r2SCAN+rVV10 run on Al(tBu)3 adsorbed on bare Cu(111), molecular adsorption, coverage 0.67 nm⁻² finished: net Bader charge on the adsorbate = -0.09 e, work function change on adsorption = -0.39 eV
rev-vdW-DF2 run on clean silicon (100) surface with p(2×2) dimer buckling, band of the umbrella of CH3 bonded to C (mixed with the wag of CH2 bonded to C and N; 5 modes per cell) at the reacting site after the step Hf(NEtMe)4 → Hf(NEtMe)3* + NEtMe*, supercell cross-section 1.2 nm² (remark: the product may have lower forms) finished: harmonic wavenumber (intensity-weighted mean) = 1342 cm-1